First-principles data

PBE gives a freestanding sheet of Pb₃GeSSe₂Te (+1.5% uniaxial strain along the shortest lattice vector) (remark: doubtful) an EA of 3.60 eV. HSE06@PBE gives a freestanding sheet of CdI₂ (biaxially strained in plane by -2%) an EA of 3.52 eV. PBE gives a freestanding sheet of Sn₂Si₄As₃P₃ an EA of 3.91 eV. LDA predicts that a sheet of WTe2 (+0.75% biaxial strain in its plane) has an EA of 3.86 eV. HSE06@PBE gives a freestanding sheet of InSe (biaxially strained in plane by -1.5%) an EA of 3.82 eV. revPBE+D3 predicts that a sheet of CaCdCl4 (+3% uniaxial strain in its plane, at right angles to a shortest lattice vector, other dimensions held) has an EA of 4.02 eV. PBE predicts that a freestanding sheet of Sn₄S₃Se (remark: doubtful) has an EA of 3.34 eV. r²SCAN gives a freestanding sheet of NiClI (biaxially strained in plane by +1%) (remark: doubtful) an EA of 5.41 eV. PBE gives a freestanding sheet of GeS (remark: doubtful: it relaxed to a cell whose proportions differ from the given one's by over 8%) an EA of 3.35 eV. TPSS predicts that a freestanding sheet of In₃GaTe₄ has an EA of 4.08 eV. HSEsol predicts that a freestanding sheet of CuInS₂ has an EA of 4.29 eV. PBE gives a freestanding sheet of In₄AlGaS₆ (fixed In₄AlGaSe₆ cell) (remark: doubtful) an EA of 4.77 eV. HSE06 gives a freestanding sheet of TiSSe (fixed ZrSSe cell) an EA of 5.29 eV. r²SCAN gives a sheet of ZrPtSe2Te2 (remark: doubtful) an EA of 4.59 eV. RPBE gives a freestanding sheet of In₂SeS (remark: doubtful) an EA of 4.54 eV. PBE+SOC gives a freestanding sheet of HgSnS₂ (remark: doubtful) an EA of 4.95 eV. PBEsol predicts that a freestanding sheet of GeS₂ (in-plane uniaxial ε = +1.5%, ⊥ shortest lattice translation) has an EA of 4.31 eV. HSE06 gives a freestanding sheet of NiH₂O₂ an EA of 0.99 eV. LDA gives a freestanding sheet of HfSSe an EA of 5.29 eV. PBEsol gives a freestanding sheet of WSTe (remark: doubtful) an EA of 3.09 eV. PBEsol predicts that a freestanding sheet of PbSeO₃ (biaxially strained in plane by +3%) has an EA of 2.44 eV. LDA predicts that a freestanding sheet of ZrS₂ (+4% uniaxial strain along the shortest lattice vector) has an EA of 5.47 eV. PBE+D3 predicts that a sheet of SrPbPBr (on the lattice of SrPbPI) (remark: doubtful) has an EA of 4.84 eV. r²SCAN predicts that a freestanding sheet of CdBrI (biaxially strained in plane by +1.6%) (remark: doubtful) has an EA of 3.86 eV. PBE gives a freestanding sheet of WSSe (biaxially strained in plane by -0.75%) (remark: doubtful) an EA of 3.97 eV. HSE06@PBE gives a freestanding sheet of PdSe₂ an EA of 3.92 eV. PBEsol predicts that a freestanding sheet of MoS₂ has an EA of 4.17 eV. HSE06@PBE predicts that a sheet of Sb2SeTe2 (+0.5% biaxial strain in its plane) has an EA of 4.30 eV. LDA gives a freestanding sheet of CdSeMoO₆ an EA of 5.47 eV. HSE06 predicts that a sheet of WS2 has an EA of 5.79 eV. PBEsol predicts that a freestanding sheet of InTe has an EA of 3.76 eV. PW91 gives a freestanding sheet of GeP (biaxially strained in plane by -2.4%) an EA of 3.73 eV.